A neutral C monovacancy (3-fold site) in calcium squarate in I41/amd (vs. pure elements, 36 atoms/cell) was studied in HSE06 hybrid DFT, where its defect formation energy equals 1.5 eV.
Within r²SCAN+SOC, a neutral Pd vacancy (next to 8 Pd, 2 Ta and 2 Te) in TaPd6Te in P4/mmm (32-atom cell, from the pure elements) (remark: doubtful: it includes the strain energy of another functional's geometry) is found to have a defect formation energy of 1.4 eV.
A neutral Au monovacancy (10-fold site) in CaPd2Au10 in P-1 (vs. pure elements, 26 atoms/cell) was studied in GGA-PBEsol, where its defect formation energy equals 0.8 eV.
Within HSE06 hybrid DFT, a neutral Sc monovacancy in ScAu4 in C2/m (Sc-rich case, periodic cell with 30 atoms) (remark: doubtful: it includes the strain energy of another functional's geometry) is found to have a defect formation energy of 3.8 eV.
Neutral N at an interstitial site in Zr3IrRh2Zn3 in P31m (vs. pure elements, 27 atoms/cell) was studied in PET-MAD-S 1.6 (machine-learned potential), where its defect formation energy equals -1.1 eV.
Within HSE06 hybrid DFT, a neutral Mn vacancy (site 1 of 2) in RuMn3S6 in R-3 (30-atom cell, from the pure elements) (remark: not the ground state; doubtful: it includes the strain energy of another functional's geometry) is found to have a defect formation energy of 2.3 eV.
A neutral N interstitial in InAlN2 in Pmn21 (vs. pure elements, 32 atoms/cell) was studied in GGA-PBEsol, where its defect formation energy equals 3.9 eV.
Within DFT-LDA, a neutral Sc monovacancy in ScTaRuIr in F-43m (vs. pure elements, 32 atoms/cell) (remark: doubtful: it includes the strain energy of another functional's geometry) is found to have a defect formation energy of 2.8 eV.
A neutral Ti-on-Ta antisite defect (8-fold site) in MgTiTa2O8 in C2 (vs. pure elements, 24 atoms/cell) was studied in r²SCAN+D3(BJ) (remark: doubtful: it includes the strain energy of another functional's geometry), where its defect formation energy equals 2.7 eV.
A neutral O vacancy (2-fold site) in SrTa2Nb2O6 in P4/mmm (33-atom cell, from the pure elements) was studied in HSE06 hybrid DFT (remark: doubtful: it includes the strain energy of another functional's geometry), where its defect formation energy equals 5.4 eV.
Within MACE-MPA-0 (machine-learned potential), a neutral Si monovacancy in Ni5Si3 in P63/mcm (Ni-rich case, periodic cell with 32 atoms) is found to have a defect formation energy of 0.0 eV.
Within DFT-LDA, a neutral In monovacancy (site 3 of 3) in In3GaAl3N7 in R3m (vs. pure elements, 42 atoms/cell) (remark: doubtful: it includes the strain energy of another functional's geometry) is found to have a defect formation energy of 6.4 eV.
Within GGA-PBEsol, a neutral Li interstitial in AgCd3PS6 in Cc (44-atom cell, from the pure elements) is found to have a defect formation energy of -0.7 eV.
Within HSE06 hybrid DFT, a neutral Cd monovacancy (site 4 of 6) in MgCd6Se6Te in R3m (vs. pure elements, 42 atoms/cell) (remark: doubtful: it includes the strain energy of another functional's geometry) is found to have a defect formation energy of 4.6 eV.
Within HSE06 hybrid DFT, a neutral Mo monovacancy in CaMo2Ge2C in P4/mmm (vs. pure elements, 24 atoms/cell) (remark: doubtful: it includes the strain energy of another functional's geometry) is found to have a defect formation energy of 3.5 eV.
Within r2SCAN meta-GGA, a neutral V vacancy in VPdS2 in P-6m2 (36-atom cell, from the pure elements) is found to have a defect formation energy of 4.5 eV.
Within r²SCAN+SOC, a neutral Pd-on-Ge antisite defect (next to 4 Pd and 5 Pt) in PdPt3Ge2 in Pmc21 (vs. pure elements, 24 atoms/cell) (remark: doubtful: it includes the strain energy of another functional's geometry) is found to have a defect formation energy of 2.0 eV.
A neutral Sc interstitial in Sc8Se in P-62m (Se-rich case, periodic cell with 27 atoms) was studied in MACE-MPA-0 (machine-learned potential), where its defect formation energy equals 2.6 eV.
Within DFT-LDA, a neutral Te-on-Zn antisite defect (site 4 of 6) in Zn6S4SeTe in Cm (vs. pure elements, 36 atoms/cell) (remark: doubtful: it includes the strain energy of another functional's geometry) is found to have a defect formation energy of 3.6 eV.
A neutral Rh monovacancy in HfRh2Zn in P4/mmm (vs. pure elements, 32 atoms/cell) was studied in r2SCAN meta-GGA, where its defect formation energy equals 2.9 eV.
A neutral H interstitial in La4Pt in I4/m (25-atom cell, from the pure elements) was studied in GGA-PBEsol, where its defect formation energy equals -0.7 eV.
A neutral Ni monovacancy in CrNi2 in I4/mmm (Ni-rich case, periodic cell with 27 atoms) was studied in r2SCAN meta-GGA, where its defect formation energy equals 2.0 eV.
A neutral S interstitial in Mo3S3I in R-3 (28-atom cell, from the pure elements) was studied in r²SCAN+SOC (remark: doubtful: it includes the strain energy of another functional's geometry), where its defect formation energy equals 2.1 eV.
A neutral P-on-Ga antisite (next to 4 P) in Ga3AlP3Sb in R3m (32-atom cell, from the pure elements) was studied in GGA-PBEsol (remark: doubtful), where its defect formation energy equals 2.2 eV.